formula	space group	case	functional	result
OsSi (osmium monosilicide)	Pm-3m	freestanding 0.56-nm-diameter nanowire oriented along the [110] direction, 8 atoms per repeat, as Os4Si4	r²SCAN	N_broken/N_bulk for bonds no longer than 3.05 Å in the ideal cut 46 %; undercoordinated atom fraction (as cut, before relaxation) 100 %
Nb3Al (triniobium aluminide)	Pm-3n	freestanding 0.63-nm-diameter nanowire oriented along the [111] direction, 16 atoms per repeat, as Al4Nb12	r²SCAN	N_broken/N_bulk for bonds no longer than 3.49 Å in the ideal cut 47 %; undercoordinated atom fraction (as cut, before relaxation) 100 %
Ni2Si	Pnma	free-standing 0.76 nm diameter [001] nanowire, 30 atoms per repeat, as Ni20Si10	r²SCAN	N_broken/N_bulk for bonds no longer than 2.78 Å in the ideal cut 30 %; undercoordinated atom fraction (as cut, before relaxation) 80 %
Ta2Si (ditantalum silicide)	I4/mcm	freestanding 0.63-nm-diameter nanowire oriented along the [100] direction, 12 atoms per repeat, as Ta8Si4	r²SCAN	N_broken/N_bulk for bonds no longer than 3.16 Å in the ideal cut 42 %; undercoordinated atom fraction (as cut, before relaxation) 92 %
PdSi (palladium monosilicide)	Pnma	freestanding 0.43-nm-diameter nanowire oriented along the [001] direction, 6 atoms per repeat, as Pd3Si3	r²SCAN	N_broken/N_bulk for bonds no longer than 2.93 Å in the ideal cut 59 %; undercoordinated atom fraction (as cut, before relaxation) 100 %
PtAl	P213	freestanding 2.1-nm-diameter nanowire oriented along the [100] direction, 116 atoms per repeat, as Al58Pt58	r²SCAN	N_broken/N_bulk for bonds no longer than 3.12 Å in the ideal cut 13 %; undercoordinated atom fraction (as cut, before relaxation) 41 %